First-principles data

crystal & case & method & remark & result \\
\hline
interstitial H near the interface of amorphous Al2O3 on amorphous InGa3Zn2O8 & 1.5 Å into the amorphous InGa3Zn2O8 from interface 2, bonded to 1 O at charge +1, bonded to 1 Al + 1 Zn at charge -1 & r2SCAN meta-GGA & one site in one model; one charge is only metastable; the same calculation in HSE06 missed its lab check & defect level (+1/-1) above E_V of a-InGa₃Zn₂O₈ 2.71 eV \\
Mg_Ga near the a-HfO₂/a-InGa₃Zn₂O₈ interface & depth in a-InGa₃Zn₂O₈ = 2.9 Å, relative to interface 1 & r2SCAN meta-GGA & one site in one model; the same calculation in HSE06 missed its lab check & defect level (0/-1) above E_V of a-InGa₃Zn₂O₈ 0.75 eV \\